Simulation summary

We ran rev-vdW-DF2 on the reaction Ru(acac)3(g) + 3 HCHO(g) → Ru(s) + 27/4 C2H4(g) + 9/2 CO2(g) (acac: acetylacetonate) (remark: this method missed its lab check, putting depositions too far uphill) and found that its ΔE_el for the reaction is 0.74 eV, its free energy of reaction, ΔG_r, at 200 °C and a partial pressure of 1 bar for each gas is -4.83 eV, its free energy of reaction, ΔG_r, at 300 °C and a partial pressure of 1 bar for each gas is -5.91 eV and its free energy of reaction, ΔG_r, at 400 °C and a partial pressure of 1 bar for each gas is -6.97 eV.
When an In atom (in C2H6In; bonded to 2 C, and to O and Ge of the surface) of reacted InMe3 (split into C2H6In (on Ge and O) and CH3 (on Si)) on Si0.5Ge0.5(100), with OH on each dimer's Si and H on its Ge, on alternate sides of the row (coverage 0.82 per nm²) is calculated with r²SCAN on r²SCAN+rVV10 geometries (remark: one random arrangement of the alloy; other products may be lower), the In Bader charge (ground state) is 1.09 e, the Bader charge of In with the core hole (hole charge included) is 1.29 e and the Bader electron gain ΔN of the adsorbate in response to core ionization (overestimates the transferred charge) is 0.53.
We ran harmonic transition-state theory on optB88-vdW//rev-vdW-DF2 on the surface step W(OH)* + H* → W* + H2O* on the W(110) surface (remark: the same calculation in rev-vdW-DF2 missed its lab check on barriers; the saddle is only one stage's, and another may be higher; DFT didn't follow the whole path) and found that its log10 of the forward rate coefficient in s⁻¹ per surface site at 200 °C, for unit coverages of the reactants is -7.5, its log10 of the forward rate coefficient in s⁻¹ per surface site at 300 °C, for unit coverages of the reactants is -3.7, its log10 of the forward rate coefficient in s⁻¹ per surface site at 400 °C, for unit coverages of the reactants is -1.1 and its log10 of the reverse reaction rate per site in s⁻¹ at unit coverages and 300 °C is 10.0.
When aqueous [As(OH)2(H2O)]⁺ (trigonal pyramidal, singlet) is calculated with ωB97M-V/SMD//B3LYP-D4 with no outer waters, the highest occupied molecular orbital (HOMO) energy is -11.713 eV, the LUMO energy (may be a diffuse state) is 0.592 eV, the solvation energy ΔE_solv in implicit solvent is -382.5 kJ mol⁻¹ and the total dipole moment (COM origin) is 5.82 D.
When an isolated slab with 8 metal-atom layers built from bulk ferroelectric Pca21 ZrO2 in the (011) orientation (polar c axis, F⁻ adsorption on the positive face and F-for-O substitution on the negative face, 1 of each per 38 Å² surface cell) is calculated with one-shot HSE06 on r²SCAN+rVV10 orbitals and geometries (remark: not checked against measurements), the γ_surf (mean of both faces, relative to the crystal and free HF and H2O at 0 K) is 0.82 J/m^2, the E_form referenced to monoclinic P21/c bulk and free molecular HF and H2O at 0 K is 303.8 meV per cation and the E_rel of the parent crystal (reference: bulk monoclinic P21/c) is 62.4 meV per cation.
We ran ωB97M-V//ωB97X-D3(BJ) on the gas-phase dissociative electron attachment e⁻ + c-C4H8 → C4H7⁻ (SMILES [CH]1CCC1) + H (parent molecule: cyclobutane) (remark: not checked against measurements) and found that its E_th (thermochemical, 0 K) is 4.31 eV.
We ran r²SCAN on S substituting for Si at the coincidence interface of tetragonal MoSi2(110) with Ru(0001) (most stable site, one solute atom per 1.24 nm², matched at 7:19 surface cells, rotated by 4.2°, Ru strained by 1.6% and 1.3%) (remark: an idealized interface, with no sites tried inside the Ru) and found that its shortest S-Ru distance from the solute is 2.37 Å, its shortest S-Mo distance from the solute is 2.49 Å, its shortest S-Si distance from the solute is 2.63 Å, its QTAIM charge of the S solute is -0.89 e and its Voronoi polyhedral volume of the S solute atom is 13.6 Å3.
When the initial uptake of HfI4 with no inhibitor on bare Cu(111) versus amorphous TiO2 with 4.1 OH per nm² (precursor at 10 Pa) is calculated with transition-state theory on r²SCAN+rVV10 (no better than guessing on published processes) (remark: this method missed its lab check on sticking probabilities; first steps on ideal surfaces, not a film's selectivity; one patch of a glass that a learned potential made; this approach missed its lab check on selectivity; uptake on Cu(111) may be too high; uptake on TiO2 may be too high), the decadic logarithm of the uptake rate ratio r(Cu(111))/r(TiO2) at 150 °C is 0.0, the decadic logarithm of the uptake rate ratio r(Cu(111))/r(TiO2) at 250 °C is 0.0 and the decadic logarithm of the uptake rate ratio r(Cu(111))/r(TiO2) at 350 °C is 0.0.
We ran HSE on Mg on Si's site next to a vacancy of N in beta-Si3N4 (P63/m) (in its lowest form at each charge) (remark: it may have changed its form; not checked against measurements) and found that its formation enthalpy change of the defect in charge state +1 with +2% equibiaxial strain in the (001) plane, Fermi energy at the valence-band edge is -826 meV.
We ran RPBE on atomic Cl adsorbed on bare Pd(111) (coverage 0.95 per nm²) (remark: the same calculation in r2SCAN+rVV10 missed its lab check) and found that its adsorbate binding energy E_b (more negative = stronger binding) is -2.71 eV and its binding energy relative to ½ Cl2 (negative = more stable than ½ Cl2) is -1.41 eV.
When pseudomorphic Co on clean Ti-terminated TiN(111) is calculated with r²SCAN+rVV10 (remark: this method missed its lab check on wetting; the slab's magnetism may be an artefact; the reference is hcp Co, though this method puts fcc lower), the ΔE_f (ML 1) per atom vs. unstrained bulk metal, negative for wetting is 0.16 eV, the formation energy per atom of monolayer 2 relative to the unstrained bulk metal is 0.51 eV, the formation energy per atom of monolayer 3 relative to the unstrained bulk metal is 0.49 eV and the Δγ for the first monolayer, bulk-metal reference is 0.33 J/m^2.
When the V_N-C_N complex in AlN (net charge +2 e) is calculated with r²SCAN (remark: such values missed their lab check), the N 1s XPS binding energy shift from the pristine host (initial-state approximation, one atom 2.7 Å away from the defect center) is 1.10 eV, the ΔE_B(N 1s) relative to the perfect crystal (initial state, mean of 2 atoms 3.5 Å from the defect centre) is 1.27 eV, the N 1s XPS binding energy shift from the pristine host (initial-state approximation, one atom 3.9 Å away from the defect center) is 0.49 eV, the ΔE_B(N 1s) relative to the perfect crystal (initial state, mean of 2 atoms 4.1 Å from the defect centre) is 1.26 eV, the N 1s XPS binding energy shift from the pristine host (initial-state approximation, one atom 4.4 Å away from the defect center) is 1.07 eV and the N 1s XPS binding energy shift from the pristine host (initial-state approximation, one atom 6.1 Å away from the defect center) is 1.53 eV.
When the reaction Al(C2H5)3I* + Cu* → Al(C2H5)2I* + Cu(C2H5)* on Al-terminated θ-CuAl2(001) is calculated with RPBE//rev-vdW-DF2 (remark: the surface itself rearranges; the saddle is only one stage's, and another may be higher; DFT didn't follow the whole path; further bonds break past the saddle), the ΔE‡ from the separately adsorbed reactants is 0.63 eV.
We ran r²SCAN+rVV10 on the reaction O-H* + Si(nPr)Cl3 → O-Si(nPr)Cl2* + HCl (Si(nPr)Cl3 = trichloro(propyl)silane) on amorphous SiO2 with 4.1 OH per 100 Å² of surface (in-plane cell area 1.45 nm²) (remark: not checked against measurements; one patch of a glass that a learned potential made; the slab has a lower form) and found that its reaction energy before product desorption, relative to the separated reactants is -0.98 eV, its overall energy change of reaction from isolated reactants to isolated products is -0.51 eV, its ΔE_rxn (separated reactants → separated products, surface annealed) is -0.67 eV and its energy cost of desorbing the volatile by-product is 0.48 eV.
When an O atom (of a hydroxyl; neighbours In at 2.08 Å (which has 4 O), In at 2.15 Å (6 O); H at 0.985 Å; 0.98 Å from the defect) at interstitial H (charge +1; as a hydroxyl; nearest metals Ga at 2.4 Å, In at 2.4 Å, In at 2.7 Å, Zn at 2.8 Å and Zn at 3.0 Å) in non-crystalline In–Ga–Zn oxide with [In]:[Ga]:[Zn] = 2:1:2 is calculated with r²SCAN with half a core hole (remark: such values missed their lab check; a learned potential made the glass), the O K-edge absorption onset shift relative to the same atom without the defect is 2.43 eV and the O K-edge XAS spectral centroid relative to that of the same atom in the absence of the defect is 1.48 eV.
We ran PBEsol + transition-state theory with r²SCAN vibrations on paired Pt and Al vacancies in AlPt (P213) (remark: the same calculation in r2SCAN missed its lab check on diffusion in compounds; a lower path may exist) and found that its lg D of the migrating defect, D in cm² s⁻¹, 300 °C is -12.4.
When a free-standing (111) slab, 0.66 nm thick, of Rh (Fm-3m) (3 monolayers) is calculated with RPBE on rescaled r²SCAN geometries, the g(E_F), electronic density of states per atom at the Fermi level is 1.68 states/(eV atom).
We ran GGA-PBEsol on randomly distributed Mo_Si substitutional defects in MoSi2 (I4/mmm) (18% of Si sites, equivalent to 12.2 per 100 total lattice sites) (remark: run without spin, though such a defect may be magnetic; a cell changed shape, which a film might not allow) and found that its g(E_F), electronic density of states per atom at the Fermi level is 0.36 states/(eV atom).
When the reaction Zn(PMe3)* + 2 Cl* → Zn vacancy + ZnCl2(PMe3)(g) at a top Zn atom (originally bonded to 4 Cl) on δ-ZnCl2(100) surface (1.82 nm² slab cell) is calculated with RPBE//r²SCAN+rVV10 (remark: not checked against measurements), the E_des of the etch product is 0.70 eV.
When interstitial C near the interface of SiO2 on 4H-SiC(11-20) (0.9 Å into the amorphous SiO2 from interface 1, bonded to 1 C + 1 O at charge +2, bonded to 1 O at charge -2) is calculated with HISS (remark: one site in one model; shallow levels aren't counted; includes a wider rearrangement of the stack; the defect moves or rebonds away from this site; its depth differs with its charge), the equilibrium charge state for E_F = E_VBM of 4H-SiC is 2 e and the equilibrium defect charge with E_F aligned to the bottom of the conduction band of 4H-SiC is -2 e.
When a surface Mo atom (bonded to 10 Mo, and to Cl of the adsorbate; level with the adsorbate-free surface's top heavy atom; one of 2 alike) beside the adsorbed product of the step HfCl4 → HfCl3* + Cl* on bare Mo(110) slab (0.89 nm⁻² coverage) is calculated with PBEsol ΔSCF on r²SCAN+rVV10 geometries (remark: its lab check passed, but had no case like this; the product may have lower forms), the Mo 3d5/2 core-level binding energy (CLBE, Fermi-level reference, aligned to one measured peak) is 227.72 eV and the Mo 3d5/2 BE shift from the substrate signal is -0.18 eV.
When C in-diffusion at Al/Co-terminated CoAl(110) (1.5 C nm⁻², initial state: lowest-energy site ≤ 2.15 Å deep, final state: lowest-energy site 2.15–4.3 Å deep) is calculated with BEEF-vdW + harmonic transition-state theory on rescaled rev-vdW-DF2 geometries and vibrations (remark: not checked against measurements), the rate constant at 200 °C expressed as log₁₀(k/s⁻¹) is -10.4, the rate constant at 300 °C expressed as log₁₀(k/s⁻¹) is -6.3 and the rate constant at 400 °C expressed as log₁₀(k/s⁻¹) is -3.4.
When WSe2 (2H polytype, P63/mmc) containing 5.0×10²⁰ Nb atoms per cm³ on 3.12% of its W lattice sites (neutral dopants periodically arranged in the layered bulk, cell fixed to the undoped r2SCAN+rVV10 one, spin-orbit interaction omitted) is calculated with r²SCAN on r²SCAN+rVV10 geometries (remark: the same calculation in HSE06 missed its lab check; the sampled k-points may miss some valleys), the optical effective mass of the valence-band holes is 0.914 m_0 and the unscreened plasma frequency is 0.872 eV.
We ran RPBE on rescaled r²SCAN geometries on a free-standing (110) slab, 0.72 nm thick, of ScAl3 (Pm-3m) (conduction along [1-10] at 300 K, ordered array of 4.2 oxygen adatoms per nm² on the upper face of 5 atomic layers ending in aluminum on both sides) (remark: not checked against measurements) and found that its ballistic Landauer conductance per width is 2.68 G₀/nm, its area-normalized ballistic conductance is 0.284 ×10¹⁵ S/m², its (G_bal/A)/(G_bal/A)_bulk is 0.505, its conductivity relative to bulk at the same constant relaxation time is 0.222 and its ballistic conductance relative to the clean film along the same crystal direction is 0.432.
When As_O in ZnO (charge -1, atom: O with 4 Zn at 1.95 to 2.00 Å, 3.4 Å from the defect) is calculated with HSE06 ΔSCF on r²SCAN geometries (remark: such values missed their lab check), the O 1s binding energy shift with respect to the pristine bulk is -0.64 eV.
We ran ωB97X-D3(BJ) on the gas-phase protolysis CoCp(CO)2 + CH3OH → Co(CH3O)(CO)2 + CpH and found that its Co-O distance (new bond, first product) is 1.79 Å, its Mayer bond order of the new Co-O bond in the first product is 0.81, its Hirshfeld partial charge on the Co atom of the first product is 0.22 e, its length of the new hydrogen–carbon bond in the second reaction product is 1.11 Å and its Mayer bond index for the H-C bond formed in the second product is 0.92.
When gaseous MoCp2Me⁻ (singlet, anion of: bis(cyclopentadienyl)(methyl)molybdenum) is calculated with ωB97X-D3(BJ), the zero point energy (ZPE) is 5.540 eV.
When Pca2₁ Hf0.5Zr0.5O2 with Al on 12.5% and W on 6.25% of the cation sites (unstressed, one Hf13Zr13Al4W2O64 special quasi-random structure, single-domain, long axis labelled 1, positive 3 along the polarization relative to the fluorite parent phase) is calculated with GGA-PBEsol (remark: not checked against measurements), the C44 is 65 GPa, the C55 is 40 GPa and the C66 is 89 GPa.
We ran ωB97X-D3(BJ) on gaseous Ir(MeCp)(C2H4) (name: (ethylene)(methylcyclopentadienyl)iridium) and found that its zero point energy (ZPE) is 4.524 eV.
We ran DFT-LDA on the Ruddlesden-Popper phase Ba3Sn2O7 (stress-free I4/mmm crystal, undistorted RP cell directions, a no longer than b) (remark: the same calculation in PBEsol on the r2SCAN+rVV10 structure missed its lab check) and found that its electronic dielectric constant along a is 4.48, its clamped-ion permittivity along the b axis is 4.48 and its high-frequency dielectric constant along c is 4.56.
When an O atom (bonded to 3 Ga; 2.67 Å from the defect) at an O vacancy holding two H (charge +2; as one H on metal and a hydroxyl; the missing O was bonded to 3 Ga; nearest metals Ga at 1.8 Å, Ga at 1.9 Å, Ga at 2.2 Å, Ga at 2.8 Å and Ga at 2.9 Å) in amorphous Ga2O3 is calculated with LAK on r²SCAN geometries (remark: such values missed their lab check; a learned potential made the glass), the C_Q (e²qQ/h) of ¹⁷O is 4.80 MHz.
We ran LAK on r²SCAN geometries on an O vacancy (charge +1; the missing O was bonded to 2 In and 2 Zn; nearest metals Zn at 2.0 Å, In at 2.1 Å, In at 2.3 Å, Zn at 2.4 Å and In at 3.2 Å) in amorphous In-Ga-Zn oxide (In:Ga:Zn = 1:1:2) (remark: not checked against measurements; a learned potential made the glass; this form is never the stable one in HSE06) and found that its standard deviation σ of the entire In, Ga and H hyperfine pattern in ESR is 235.8 mT, its root-mean-square width of the entire electron spin resonance spectrum arising from indium, gallium and hydrogen hyperfine interactions (neglecting the nucleus that broadens it most) is 43.4 mT and its fractional spin participation ratio in a supercell of approximately 160 atoms is 0.076.